First-principles data

Formula	Symmetry	System	Functional	Remark	Result
trigonal SbSiTe2	P-3m1	no spin	r²SCAN+rVV10	-	volumetric mass density 5.52 g/cc; cohesive energy (E_coh) 3.12 eV/atom; total density of states (TDOS) at EF 0.049 per eV per atom
orthorhombic Ba2PdO3	Immm	-	G0W0 with the Bethe-Salpeter equation (from r²SCAN)	estimated for the indirect exciton, with the direct one at 1.79 eV	calculated G0W0+BSE optical gap 1.30 eV
tetragonal Sc2RuZn	P4/mmm	-	r²SCAN+rVV10	-	volume per atom 17.3 Å³ per atom
AuSbTe3	P1	-	r²SCAN+rVV10	-	volumetric mass density 8.10 g/cc; energy relative to competing phases 16 meV/atom; cohesive energy (E_coh) 2.91 eV/atom; total density of states (TDOS) at EF 0.27 per eV per atom